Task: estimate the r2SCAN result for Cu2MgGeTe4 (0 0 1) in #121 (remark: may be polar).
Answer: surface energy σ 0.77 J m-2